DFT results

According to RPBE, an isolated Ir adatom at an Co-alloyed B-type step edge on Ir(111) (Co in alternate edge sites) (remark: the adatom is metastable, as it's lower once it enters or rearranges the surface; the added element's arrangement is assumed) has a relative energy of the lower-edge step site (terrace = 0) of -0.770 eV.